Computed values

Compound; Symmetry; Theory; Result
N20Rb4Ta5W10; Amm2; r2SCAN; formation energy per atom -0.73 eV per atom
Gd9O14Tl; R3m; r2SCAN; "maximum local moment m_max 6.84 μ_B; saturation magnetization 0.00 T; energy of the lowest non-ferromagnetic order relative to the ferromagnetic state -4.7 meV per magnetic atom"